DFT results

Task: estimate the PBEsol on HSE06 geometries result for an iridium interstitial defect (Ir_i) in low quartz (silica) (charge +2, spin 1/2, about C1 symmetry, nucleus: Ir with 5 O at 2.01 to 2.47 Å, part of the defect and with the most spin) (remark: transition-metal guests' couplings missed their lab check; much of the isotropic part may be the PAW potential's error; the PAW potential made test molecules' isotropic parts too large; the orbital term is left out, and may be large; the isotropic part lacks core polarization).
Answer: A_iso(¹⁹³Ir) 228 MHz